Crystal, System, Method, Remark, S 2p3/2 core-level binding energy relative to E_F (calibrated against one experimental peak) [eV]
"bare NiSi(010), in the setting Pnma, whose b is the shortest axis", "S atom (bonded to 2 H, and to 2 Ni of the surface) of intact adsorbed H2S, coverage 0.89 per nm²", RPBE ΔSCF on r²SCAN+rVV10 geometries, "its lab check passed, but had no case like this; the thin slab distorts; the surface is metastable, as it has a lower form; at best metastable, as a reacted form is lower; a bond of the surface opens", 164.31